We ran r²SCAN on Cs2NaYH3F3 (space group R-3m) and found that its shear modulus is 13 GPa and its Young's modulus is 32 GPa. We ran r2SCAN+rVV10 on NaSn2O3(OH)3 (space group Cm) and found that its volume is 10.6 Å³/atom.